Computed values

tetragonal BiAlPd4Y4 in #83
functional: PW91
remark: without LO-TO splitting
highest optical phonon frequency at Γ: 194 cm⁻¹

tetragonal TiCaO2Se in #123
functional: GGA-PBE
remark: without LO-TO splitting
highest optical phonon frequency at Γ: 387 cm⁻¹

orthorhombic ordered PbS0.25Se0.25Te0.5 in #25
functional: PET-OMAD-S (machine-learned potential)
remark: without LO-TO splitting
highest optical phonon frequency at Γ: 165 cm⁻¹

trigonal AlGa2Sb2As in #156
functional: PET-OMAD-S (machine-learned potential)
remark: without LO-TO splitting
highest optical phonon frequency at Γ: 351 cm⁻¹